Rh$_3$MnHf$_4$ (space group P4/mmm, #123) (uniaxial strain ε = +2.4% along [110]) was studied in r²SCAN, where its lattice parameter a equals 3.279 angstrom, its cell parameter along the c axis equals 12.60 angstrom, its theoretical density equals 13.22 g/cm^3, its mean nearest-neighbour (NN) spacing equals 2.746 angstrom, its shortest center-to-vertex distance in the Hf coordination polyhedron equals 2.729 angstrom and its d$_{max}$ from Hf to its first coordination shell equals 3.279 angstrom.
InNi$_2$CuSb (space group P3m1, #156) was studied in GGA-PBEsol, where its density of electronic states g(E) within roughly 0.2 eV on either side of the Fermi level equals 0.361 states/eV per atom, its Voigt–Reuss–Hill shear modulus equals 52.64 GPa, its E$_{Hill}$ equals 139.2 GPa, its C$_{11}$ equals 213.6 GPa, its C$_{12}$ equals 125.2 GPa and its C$_{13}$ equals 72.49 GPa.